{"compound": "t-ZrO2 (001) slab in vacuum (P42/nmc, 6 cation layers)", "system": "orientation given in the axes of a 3.6 × 3.6 × 5.2 Å cell, both faces clean", "method": "HSE06 on r2SCAN+rVV10 geometries", "remark": "not checked against measurements; it may have no barrier to the lower form; only metastable", "surface energy (mean of both faces) [J/m2]": 1.27, "energy relative to the bulk monoclinic (P21/c) phase [meV per cation]": 437.6, "magnitude of the difference between its faces' vacuum levels [eV]": 0.00}
{"compound": "a free-standing (201) film of 8 cation layers cut from antipolar orthorhombic (Pbca) HfO2", "system": "indexed on a 10.0 × 5.2 × 5.0 Å cell, with 3 H2O taken up on each face per 74 Å² cell", "method": "r2SCAN+rVV10", "remark": "this method missed its lab check", "surface energy (mean of both faces, relative to the crystal and free H2O at 0 K) [J/m2]": 0.72, "energy change from the bare film (per H2O taken up, negative if favorable) [eV]": -1.948}
{"compound": "a free-standing (100) film of 6 cation layers cut from non-polar orthorhombic (Pbcn) Hf0.5Zr0.5O2", "system": "indexed on a 4.9 × 5.7 × 5.2 Å cell, Hf and Zr in alternate planes, with 1 × (O replaced by 2 F) on each face per 30 Å² cell", "method": "HSE06 on r2SCAN+rVV10 geometries", "remark": "not checked against measurements", "surface energy (mean of both faces, relative to the crystal and free HF and H2O at 0 K) [J/m2]": 0.41, "energy relative to the bulk monoclinic (P21/c) phase and free HF and H2O at 0 K [meV per cation]": 209.6, "energy of the crystal that it was cut from relative to the bulk monoclinic (P21/c) phase [meV per cation]": 84.1, "magnitude of the difference between its faces' vacuum levels [eV]": 0.00}
{"compound": "a free-standing (110) film of 8 cation layers cut from cubic (fluorite, Fm-3m) CeO2", "system": "with 1 × (3 O replaced by 2 N) on each face per 42 Å² cell", "method": "one-shot HSE06 on r2SCAN+rVV10 orbitals and geometries", "remark": "not checked against measurements", "surface energy (mean of both faces, relative to the crystal and free NH3 and H2O at 0 K) [J/m2]": 2.99, "energy relative to the bulk cubic (fluorite, Fm-3m) phase and free NH3 and H2O at 0 K [meV per cation]": 971.2, "energy change from the bare film (per 3 O replaced by 2 N, taking up NH3 and giving off H2O, negative if favorable) [eV]": 4.748, "change in ionisation energy from the bare film (from the bulk band edge, mean of both faces) [eV]": -0.67}